| Formula | System | Functional | d(Ga–Cl) for the bond formed by the reaction [Å] | Mayer bond order of the Ga–Cl bond formed in the reaction |
|---|---|---|---|---|
| product-side complex on the gas-phase ligand-exchange pathway from GeCl4 + Ga(CH3)3 to GeCl3CH3 + Ga(CH3)2Cl | multiplicity: singlet | ωB97X-D3(BJ) | 2.20 | 0.92 |